First-principles data

Calculations on AcBr₃ (actinium bromide) (space group P6₃/m, #176) with r²SCAN+rVV10 yield a shear modulus μ of 15 GPa and a Young modulus of 39 GPa.
Calculations on ZrNbW (space group Imma, #74) with GGA-PBE yield a shear modulus μ of 58 GPa and a Young modulus of 156 GPa.
Calculations on BaGa₄ (space group I4/mmm, #139) with r²SCAN yield a shear modulus μ of 37 GPa and a Young modulus of 90 GPa.
Calculations on LiAl2BrCl6 (space group Cc) with r²SCAN+rVV10 yield a shear modulus μ of 3 GPa and a Young modulus of 8 GPa.
Calculations on Gd₃RhIr₂Sn₃ (space group P6̄2m, #189) with r²SCAN yield a shear modulus μ of 42 GPa and a Young modulus of 112 GPa.
Calculations on ZrPd₂ (space group I4/mmm, #139) with r²SCAN yield a shear modulus μ of 31 GPa and a Young modulus of 87 GPa.
Calculations on LaPaS₄ (space group R3̄m, #166) with r²SCAN yield a shear modulus μ of 30 GPa and a Young modulus of 81 GPa.
Calculations on Y₂ScH₃Te₃ (space group P6̄2m, #189) with r²SCAN+rVV10 yield a shear modulus μ of 57 GPa and a Young modulus of 138 GPa.